{"compound": "HCHO* → HCO* + H* on Mo(110) precovered with 12.5 CO/nm²", "system": "1.12 nm² of surface per periodic cell", "method": "optB88-vdW//rev-vdW-DF2", "remark": "not checked against measurements", "reaction energy (each species adsorbed separately) [eV]": -0.09}
{"compound": "HfZrO4", "space_group": "Pc", "system": "S-on-O substitution (SO), polar orthorhombic phase, Hf and Zr in alternate (001) planes, charge -1, spin 1/2, on the O site with 1 Hf and 2 Zr at a mean 2.11 Å, about C1 symmetry, nucleus: Zr with 6 O at 2.10 to 2.38 Å and 1 S at 2.37 Å, with the most spin", "method": "HSE06", "remark": "not checked against measurements", "quadrupole coupling eQVzz/h of ⁹¹Zr [MHz]": -47.3, "field-gradient asymmetry η": 0.70}
{"compound": "Al(C2H5)Cl2 adsorbed on Al/Cu-terminated η2-CuAl(001) (axes b < c < a)", "method": "rev-vdW-DF2", "zero-point energy change on adsorption [eV]": 0.01, "net Bader charge on the adsorbate [e]": -0.39, "work function change on adsorption (one adsorbate per 1.23 nm²) [eV]": 0.11, "highest harmonic wavenumber of the adsorbate [cm-1]": 2979}
{"compound": "gas-phase reaction PtCl2(CO)2 + HBr → PtBrCl(CO)2 + HCl", "method": "ωB97X-D3(BJ)", "activation entropy at 298 K and 1 bar (from separated reactants, singlet path) [J/(mol K)]": -139.9, "zero-point contribution to the activation enthalpy (from separated reactants, singlet path) [kJ/mol]": -3.6}
{"compound": "[CH3][N]1[SiH]2[N]([CH3])[C]12[CH3] adsorbed on Ni/Si-terminated NiSi(010) (axes b < a < c)", "method": "detailed balance with unit sticking on RPBE//rev-vdW-DF2", "remark": "the same calculation in rev-vdW-DF2 missed its lab check on binding energies; a pose with a barely broken bond is lower; some starts fell apart, so it may be short-lived", "log10 of the desorption rate constant in s⁻¹ (200 °C)": 5.7, "log10 of the desorption rate constant in s⁻¹ (300 °C)": 8.5, "log10 of the desorption rate constant in s⁻¹ (400 °C)": 10.3}
{"compound": "Si-doped InSb (F-43m, 4.5×10²⁰ cm⁻³, 3.12% of In sites substituted)", "system": "ordered doping with neutral centers, lattice parameters constrained to undoped r2SCAN+rVV10 values, excluding spin-orbit coupling", "method": "LAK on r2SCAN geometries", "remark": "not checked against measurements", "shift of the valence band edge on doping (aligned at the host's cores) [eV]": -0.046, "spectral weight kept by the valence band edge [%]": 98, "share of the valence band edge on Si [%]": 0.2, "shift of the conduction band edge on doping (aligned at the host's cores) [eV]": -0.170, "spectral weight kept by the conduction band edge [%]": 87, "share of the conduction band edge on Si [%]": 3.6}
{"compound": "zinc-blende CdTe", "space_group": "F-43m", "system": "Cl on Te's site next to interstitial H, charge 0, Cs symmetry, atom: the defect's H, with 2 Cd as neighbours", "method": "r2SCAN", "single-atom (Einstein) wavenumber (stiffest axis, with all other atoms held) [cm-1]": 1436, "single-atom (Einstein) wavenumber (middle axis, with all other atoms held) [cm-1]": 632, "single-atom (Einstein) wavenumber (softest axis, with all other atoms held) [cm-1]": 445}
{"compound": "HfO2", "space_group": "Pca21", "system": "complex of a Si-on-Hf substitution and an O self-interstitial (Si_Hf–O_i), charge -1, spin 1/2, about C1 symmetry, nucleus: O with 1 Si at 1.76 Å, 1 O at 1.98 Å and 2 Hf at 2.13 to 2.26 Å, part of the defect and with the most spin", "method": "PBEsol on HSE06 geometries", "remark": "this charge is never the stable one; the electron may be partly the host's own", "isotropic ¹⁷O hyperfine coupling a [MHz]": -45.9, "axial ¹⁷O hyperfine coupling b (A∥ = a + 2b) [MHz]": -73.1, "net spin on the atom (in its Voronoi cell) [electrons]": 0.441}